Relaxed structures from a DFT study of dicobalt hexacarbonyl tert-butylacetylene adsorbed on bare W(110)

They can include metastable forms and reference structures, such as a clean host or a free molecule. Learned potentials proposed many of the starting structures, and made any amorphous part.

A slab (C12Co2H10O6W84), relaxed in r2SCAN+rVV10 with the first 42 atoms held:
114
Lattice="12.9382 0 0 -5.9863 11.47 0 0 0 31" pbc="T T F"
W 3.862 0.273 5
W 11.586 0.819 5
W 6.373 1.365 5
W 1.159 1.912 5
W 8.883 2.458 5
W 3.669 3.004 5
W -1.545 3.55 5
W 6.179 4.096 5
W 0.966 4.643 5
W 8.69 5.189 5
W 3.476 5.735 5
W -1.738 6.281 5
W 5.986 6.827 5
W 0.772 7.374 5
W 8.497 7.92 5
W 3.283 8.466 5
W -1.931 9.012 5
W 5.793 9.558 5
W 0.579 10.104 5
W -4.635 10.651 5
W 3.09 11.197 5
W 0 0 7.235
W 7.724 0.546 7.235
W 2.51 1.092 7.235
W 10.235 1.639 7.235
W 5.021 2.185 7.235
W -0.193 2.731 7.235
W 7.531 3.277 7.235
W 2.317 3.823 7.235
W 10.042 4.37 7.235
W 4.828 4.916 7.235
W -0.386 5.462 7.235
W 7.338 6.008 7.235
W 2.124 6.554 7.235
W -3.09 7.101 7.235
W 4.635 7.647 7.235
W -0.579 8.193 7.235
W 7.145 8.739 7.235
W 1.931 9.285 7.235
W -3.283 9.832 7.235
W 4.441 10.378 7.235
W -0.772 10.924 7.235
W 1.197 1.893 9.443
W -1.549 3.546 9.363
W 8.656 5.218 9.442
W 5.96 6.842 9.448
W 3.887 0.26 9.451
W 11.59 0.803 9.482
W 6.389 1.38 9.476
W 8.87 2.457 9.482
W 3.675 2.99 9.466
W 6.179 4.106 9.497
W 0.98 4.639 9.495
W 3.46 5.715 9.503
W -1.748 6.294 9.48
W 0.764 7.363 9.522
W 8.479 7.922 9.461
W 3.273 8.468 9.485
W -1.943 8.995 9.502
W 5.797 9.577 9.479
W 0.588 10.099 9.485
W -4.624 10.653 9.504
W 3.105 11.225 9.491
W -0.28 2.74 11.487
W 10.079 4.284 11.493
W 7.742 0.601 11.636
W 5.002 2.213 11.61
W 4.791 4.918 11.632
W 7.325 6.049 11.645
W 4.667 7.666 11.605
W 7.182 8.73 11.618
W -3.264 9.791 11.62
W 4.483 10.408 11.642
W -0.784 10.961 11.614
W 2.547 1.095 11.677
W 7.492 3.293 11.733
W -0.321 5.507 11.721
W 2.165 6.589 11.724
W -0.55 8.316 11.75
W 1.953 9.311 11.653
W -5.958 11.445 11.738
W 2.311 3.769 11.817
W -3.098 7.061 11.785
W 10.216 1.601 11.862
C 1.088 2.229 12.977
C 8.966 5.24 12.982
C -1.651 3.424 13.228
C -1.557 7.04 13.308
O 1.217 0.926 13.373
O 7.737 4.816 13.376
C 1.016 5.798 13.499
C 2.184 4.98 13.597
O 10.695 2.333 13.721
Co 0.279 3.86 13.667
Co -2.212 5.31 13.677
H 5.007 4.865 13.765
O -0.822 7.92 13.848
H 4.43 6.569 14.136
H 0.74 6.492 14.29
H 3.752 2.913 14.547
C 4.478 5.537 14.491
C 3.102 4.973 14.844
C 3.339 3.54 15.343
C 0.068 3.371 15.357
C -2.453 5.313 15.424
H 5.152 5.509 15.352
H 2.423 3.069 15.692
H 2.446 6.877 15.686
C 2.527 5.828 15.978
H 4.049 3.557 16.172
H 1.539 5.477 16.28
O -0.174 3.003 16.411
O -2.633 5.307 16.552
H 3.181 5.771 16.85

The free adsorbate (C12Co2H10O6), relaxed in r2SCAN+rVV10:
30
C12Co2H10O6
C 2.943 1.304 -0.643
C 2.293 0.402 0.419
C 2.805 -1.028 0.264
C 2.631 0.928 1.824
C 0.817 0.505 0.245
C -0.224 1.252 0.266
Co -3.231 -0.212 -0.511
C -4.127 0.499 0.843
O -4.731 0.952 1.699
C -3.672 1.138 -1.574
O -3.986 1.999 -2.256
C -1.733 -0.47 -1.741
O -1.518 -0.491 -2.887
Co -0.743 -0.487 -0.192
C -0.122 -2.125 -0.455
O 0.285 -3.18 -0.621
C -2.138 -1.049 0.874
O -2.255 -1.558 1.916
C -4.151 -1.659 -1.022
O -4.808 -2.531 -1.35
H 4.028 1.273 -0.531
H 2.61 2.337 -0.533
H 2.69 0.965 -1.649
H 2.589 -1.416 -0.732
H 3.886 -1.051 0.412
H 2.346 -1.692 0.998
H 2.289 1.956 1.948
H 2.161 0.313 2.593
H 3.712 0.9 1.973
H -0.648 2.229 0.423

A slab (C12Co2H10O6W84), relaxed in rev-vdW-DF2 with the first 42 atoms held:
114
Lattice="12.9809 0 0 -6.0061 11.5079 0 0 0 31.1023" pbc="T T F"
W 3.875 0.274 5.016
W 11.624 0.822 5.016
W 6.394 1.369 5.016
W 1.163 1.918 5.016
W 8.912 2.466 5.016
W 3.681 3.014 5.016
W -1.55 3.562 5.016
W 6.199 4.109 5.016
W 0.969 4.658 5.016
W 8.719 5.206 5.016
W 3.487 5.754 5.016
W -1.744 6.302 5.016
W 6.006 6.849 5.016
W 0.774 7.398 5.016
W 8.525 7.946 5.016
W 3.294 8.494 5.016
W -1.937 9.042 5.016
W 5.812 9.589 5.016
W 0.581 10.137 5.016
W -4.65 10.686 5.016
W 3.1 11.234 5.016
W 0 0 7.259
W 7.75 0.548 7.259
W 2.518 1.096 7.259
W 10.269 1.644 7.259
W 5.038 2.192 7.259
W -0.194 2.74 7.259
W 7.556 3.288 7.259
W 2.325 3.836 7.259
W 10.075 4.384 7.259
W 4.844 4.932 7.259
W -0.387 5.48 7.259
W 7.362 6.028 7.259
W 2.131 6.576 7.259
W -3.1 7.124 7.259
W 4.65 7.672 7.259
W -0.581 8.22 7.259
W 7.169 8.768 7.259
W 1.937 9.316 7.259
W -3.294 9.864 7.259
W 4.456 10.412 7.259
W -0.775 10.96 7.259
W -1.553 3.56 9.387
W 3.901 0.261 9.479
W 11.627 0.807 9.514
W 6.41 1.384 9.505
W 1.202 1.9 9.472
W 8.899 2.463 9.515
W 3.686 3 9.496
W 6.201 4.118 9.527
W 0.984 4.651 9.528
W 8.685 5.236 9.471
W 3.47 5.734 9.533
W -1.756 6.314 9.513
W 5.979 6.865 9.473
W 8.507 7.947 9.491
W 3.284 8.495 9.514
W -1.95 9.023 9.53
W 5.816 9.609 9.508
W 0.588 10.132 9.511
W -4.64 10.688 9.534
W 3.114 11.26 9.518
W 0.767 7.383 9.552
W -0.287 2.748 11.523
W 10.114 4.291 11.528
W 5.017 2.219 11.648
W 4.684 7.692 11.639
W -0.787 11.003 11.649
W 7.764 0.597 11.672
W 2.557 1.1 11.706
W 4.808 4.935 11.66
W 7.348 6.069 11.675
W 7.206 8.757 11.654
W 1.965 9.34 11.689
W -3.275 9.823 11.655
W 4.495 10.437 11.679
W 7.512 3.297 11.769
W -0.314 5.537 11.77
W 2.182 6.62 11.759
W -3.107 7.084 11.828
W -0.546 8.352 11.773
W -5.98 11.479 11.772
W 10.241 1.592 11.893
W 2.314 3.785 11.866
C 1.106 2.256 13.011
C 9.011 5.293 13.011
C -1.661 3.428 13.261
C -1.526 7.058 13.325
O 1.222 0.941 13.407
O 7.779 4.837 13.407
C 1.026 5.824 13.544
C 2.197 5.005 13.648
Co 0.271 3.881 13.721
Co -2.201 5.325 13.723
O 10.723 2.331 13.757
H 5.028 4.938 13.814
O -0.818 7.964 13.882
H 4.418 6.633 14.203
H 0.749 6.531 14.335
H 3.802 2.946 14.575
C 4.484 5.592 14.557
C 3.112 4.999 14.9
C 0.071 3.359 15.415
C 3.373 3.559 15.383
H 5.162 5.567 15.427
C -2.465 5.353 15.478
H 2.456 3.064 15.725
H 2.433 6.898 15.768
C 2.52 5.836 16.046
H 4.085 3.575 16.222
H 1.525 5.473 16.339
O -0.164 2.963 16.47
O -2.661 5.37 16.613
H 3.173 5.772 16.929

A slab (C12Co2H10O6W84), relaxed in vdW-DF2 with the first 42 atoms held:
114
Lattice="13.2824 0 0 -6.1456 11.7751 0 0 0 31.8246" pbc="T T F"
W 3.965 0.28 5.133
W 11.894 0.841 5.133
W 6.543 1.401 5.133
W 1.19 1.963 5.133
W 9.119 2.523 5.133
W 3.767 3.084 5.133
W -1.586 3.644 5.133
W 6.343 4.205 5.133
W 0.992 4.766 5.133
W 8.921 5.327 5.133
W 3.568 5.888 5.133
W -1.784 6.448 5.133
W 6.145 7.009 5.133
W 0.792 7.57 5.133
W 8.723 8.131 5.133
W 3.37 8.691 5.133
W -1.982 9.252 5.133
W 5.947 9.812 5.133
W 0.594 10.373 5.133
W -4.758 10.934 5.133
W 3.172 11.495 5.133
W 0 0 7.427
W 7.929 0.56 7.427
W 2.577 1.121 7.427
W 10.507 1.683 7.427
W 5.155 2.243 7.427
W -0.198 2.804 7.427
W 7.731 3.364 7.427
W 2.379 3.925 7.427
W 10.309 4.486 7.427
W 4.956 5.047 7.427
W -0.396 5.607 7.427
W 7.533 6.168 7.427
W 2.181 6.728 7.427
W -3.172 7.29 7.427
W 4.758 7.85 7.427
W -0.594 8.411 7.427
W 7.335 8.972 7.427
W 1.982 9.532 7.427
W -3.37 10.094 7.427
W 4.559 10.654 7.427
W -0.792 11.215 7.427
W -1.589 3.64 9.612
W 3.993 0.266 9.7
W 11.896 0.826 9.736
W 6.56 1.416 9.726
W 1.233 1.948 9.703
W 9.108 2.527 9.742
W 3.768 3.065 9.719
W 8.887 5.361 9.698
W -1.795 6.458 9.74
W 6.121 7.029 9.692
W 8.702 8.132 9.711
W 3.36 8.694 9.734
W 5.95 9.834 9.728
W 0.601 10.365 9.734
W 3.187 11.525 9.744
W 6.345 4.216 9.751
W 1.012 4.757 9.768
W 3.55 5.863 9.762
W 0.783 7.557 9.778
W -1.994 9.228 9.759
W -4.747 10.938 9.756
W -0.29 2.811 11.8
W 10.356 4.406 11.816
W 7.939 0.614 11.947
W 5.126 2.271 11.921
W 4.925 5.053 11.915
W 7.519 6.232 11.947
W 4.789 7.869 11.903
W 7.372 8.963 11.926
W -3.354 10.05 11.926
W -0.806 11.253 11.918
W 2.631 1.12 11.981
W 7.673 3.36 12.035
W -0.292 5.637 12.035
W 2.232 6.786 12.03
W -0.56 8.544 12.046
W 2.001 9.553 11.959
W 4.597 10.683 11.953
W 7.15 11.731 12.036
W -3.17 7.263 12.109
W 10.471 1.626 12.162
W 2.395 3.873 12.21
C 1.138 2.32 13.31
C 9.205 5.388 13.319
C -1.722 3.502 13.609
O 1.249 0.99 13.697
O 7.962 4.962 13.713
C -1.688 7.3 13.729
C 1.058 5.939 13.869
C 2.223 5.133 14.023
O 10.942 2.416 14.084
Co 0.221 3.933 14.078
Co -2.302 5.479 14.088
H 5.053 5.284 14.311
O -0.907 8.131 14.263
H 0.757 6.643 14.64
H 4.357 6.873 14.755
H 3.932 3.134 15.029
C 4.467 5.833 15.071
C 3.099 5.15 15.329
C 0.035 3.388 15.816
C 3.413 3.701 15.806
C -2.523 5.478 15.894
H 5.081 5.811 15.976
H 2.513 3.15 16.073
H 2.282 6.989 16.229
C 2.411 5.934 16.483
H 4.058 3.74 16.686
H 1.433 5.519 16.733
O -0.191 2.988 16.872
O -2.681 5.469 17.035
H 3.033 5.882 17.379
